Q: What does ωB97M-V//ωB97X-D3(BJ) give for the dissociative (e,2e) reaction of gas-phase C2H5F leading to neutral CH2FCH2 and the H⁺ ion (parent molecule: fluoroethane)?
A: The thermochemical threshold at 0 K is 17.80 eV.

Task: estimate the r2SCAN meta-GGA result for a vacancy of Zn in wurtzite ZnO (P63mc) (net spin 3 μB at charge +1 and 2 μB at charge 0) (remark: one charge would lose its carrier to a band; depends on the cell's size; this method missed its lab check).
Answer: transition level ε(1+/0) measured from the VBM -0.18 eV and transition level ε(1+/0) measured down from the CBM 1.44 eV

Q: What does transition-state theory on PBEsol with r2SCAN+rVV10's prefactor give for a single Mo adatom on one pseudomorphic layer of Pt grown on Ir(111) (remark: not checked against measurements; functionals disagree on its spin; the added element's arrangement is assumed)?
A: The k_hop per path along the easiest direction (T = 25 °C) is 3.9e+08 s⁻¹, the k_hop per path along the easiest direction (T = 100 °C) is 2.2e+09 s⁻¹, the k_hop per path along the easiest direction (T = 250 °C) is 1.5e+10 s⁻¹ and the k_hop per path along the easiest direction (T = 400 °C) is 4.5e+10 s⁻¹.

Task: estimate the DFT (PBEsol) result for Al0.67Sc0.33N (wurtzite), Zn content 8.33% and Hf content 8.33% of cation sites (zero stress, one Al24Sc16Hf4Zn4N48 special quasirandom structure (SQS)) (remark: the same calculation in r2SCAN+rVV10 missed its lab check).
Answer: ε∞ (E ⊥ c) 5.87 and optical dielectric constant along the c-axis 6.33

Task: estimate the r2SCAN+rVV10 result for Er-doped rocksalt AlN with 25% of the cation sites substituted (zero stress, one Al36Er12N48 special quasirandom structure (SQS)).
Answer: average effective coordination number of Al 5.2, mean interatomic distance from Al to its bonded neighbors 2.044 Å, average effective coordination number of Er 5.8, mean interatomic distance from Er to its bonded neighbors 2.285 Å, average effective coordination number of N 5.0 and mean interatomic distance from N to its bonded neighbors 2.080 Å

Q: What does transition-state theory on rev-vdW-DF2//r2SCAN+rVV10 give for the reaction [CHO2]* + HfCp(NMe2)3 → NMe2* + [CHO2]Hf(C5H5)(NMe2)2* (HfCp(NMe2)3 = (cyclopentadienyl)tris(dimethylamido)hafnium) at a full inhibitor layer of HCOOH (bound by HCOOH → CHO2* + ½ H2; 7.4 per nm²) on bare W(110) (1.48 nm² cell, gas at 10 Pa) (remark: not checked against measurements; from a constrained structure, not a true saddle; with estimated vibrations)?
A: The log10(k/s⁻¹) from the adsorbed state at 250 °C is -37.7.

Q: What does r2SCAN+rVV10 give for a free-standing (011) film of 8 cation layers cut from antipolar orthorhombic (Pbca) ZrO2 (indexed on a 10.1 × 5.3 × 5.1 Å cell, with 6 H2O taken up on each face per 74 Å² cell) (remark: not checked against measurements; sensitive to the arrangement of H)?
A: The abs. face-to-face vacuum-level offset is 0.01 eV and the ionisation energy minus that of the adsorbate-free film (taken from the bulk valence band edge, mean of both sides) is -0.84 eV.

Task: estimate the r2SCAN+rVV10 result for MoO2Cl2 adsorbed on a full inhibitor layer of diethyl sulfide (bound by Et2S → C2H5S* + C2H5*; 2.6 per nm²) on clean Mo(110) (simulation cell cross-section 1.54 nm²) (remark: not checked against measurements; the inhibitors move aside, over an unknown barrier).
Answer: molecular adsorption energy, E(surface + molecule) − E(surface) − E(molecule) -4.04 eV

Q: What does r2SCAN meta-GGA give for an In atom (bonded to 5 O and 1 H; to 5 O without the defect; 2.34 Å from the defect) at interstitial H (charge -1; as H on metal; nearest metals Ga at 1.7 Å, In at 2.3 Å, Ga at 2.5 Å, Ga at 2.6 Å and Zn at 3.1 Å) in a-InGaZnO4 model prepared by cooling at 270 K/ps (remark: not checked against measurements; a learned potential made the glass; usually not the lowest form at this charge; without the cell's charged background, about 0.2 eV higher per unit of positive charge; with the core hole its sign may differ)?
A: The initial-state In 1s core-level binding energy shift relative to the In average in the defect-free film is 0.43 eV and the initial-state In 1s core-level binding energy shift relative to the same atom in the defect-free structure is 0.10 eV.

Task: estimate the HSE06-D3(BJ)//r2SCAN+rVV10 result for the reaction O-H* + PH3 → O-PH2* + H2 on amorphous Al2O3 with 7.2 OH per nm² (1.11 nm² cell) (remark: not checked against measurements; one patch of a glass that a learned potential made; other bonds change too; the slab has a lower form).
Answer: ΔEr for forming the adsorbed products from the non-interacting reactants -0.19 eV, reaction energy to the fully separated products, referenced to the separated reactants -0.11 eV and ΔE_des (gaseous product) 0.09 eV

Task: estimate the rev-vdW-DF2 result for the InP(110)-supported Al_6 cluster (bare support) (adsorption only, no surface reaction) (remark: the same calculation in r2SCAN+rVV10 missed its lab check; may include a change of the surface itself; rests on an intact structure that is metastable against reacting with the surface; the flat form isn't level).
Answer: energy of the heaped or upright form less the flat-lying form 0.18 eV

Task: estimate the harmonic transition-state theory on RPBE//rev-vdW-DF2 result for the reaction AlHCl* → AlH* + Cl* on Cu(111).
Answer: log10 of the forward rate coefficient in s⁻¹ at 200 °C 5.0, log10 of the forward rate coefficient in s⁻¹ at 300 °C 6.3, log10 of the forward rate coefficient in s⁻¹ at 400 °C 7.3 and log10 of the backward rate constant in site⁻¹ s⁻¹ at 300 °C and unit coverages 12.0

Task: estimate the r2SCAN meta-GGA result for a defect pair of a H interstitial and P replacing Si (H_i–P_Si) in α-quartz silicon(IV) oxide (charge 0, atom: O with 1 Si at 1.61 Å and 1 P at 1.67 Å, 1.7 Å from the defect).
Answer: net Bader charge on O in the ground state -1.57 e and defect-induced change in the Bader charge on oxygen 0.05 e

Task: estimate the ωB97M-V//ωB97X-D3(BJ) result for the gas-phase reaction SnCl3(OSiH3)⁻ → SnCl3⁻ + SiH3O (remark: not checked against measurements).
Answer: dissociation energy at 0 K 2.09 eV

Q: What does ωB97M-V//ωB97X-D3(BJ) give for the gas-phase dissociation SeOF⁻ → SeO⁻ + F (remark: not checked against measurements)?
A: The dissociation energy at 0 K is 3.73 eV.

Task: estimate the r2SCAN meta-GGA result for an O atom (bonded to 2 In and 1 Ga; 3.52 Å from the defect) at interstitial H (charge -1; as a hydroxyl; nearest metals In at 2.4 Å, In at 2.7 Å, In at 2.7 Å, In at 2.8 Å and In at 3.0 Å) in a-In-Ga-O (cation ratio In:Ga = 1:2) (remark: not checked against measurements; a learned potential made the glass; it may ionize in a larger cell; metals trap two of the electrons, and in HSE06 such forms are almost never as stable as charge +1; includes a lasting rearrangement of the glass; without the cell's charged background, about 0.2 eV higher per unit of positive charge; with the core hole its sign may differ).
Answer: initial-state O 1s core-level binding energy shift relative to the O average in the defect-free film 0.04 eV and initial-state O 1s core-level binding energy shift relative to the same atom in the defect-free structure 0.04 eV